* Rb2KNaS6 (space group Cm): MACE-MPA-0+D3(BJ) (machine-learned potential) (remark: doubtful: the cell and its end members may not have kept one structure) mixing energy relative to RbKS3 and RbNaS3 in the Cmc21 structure 4.815 meV atom⁻¹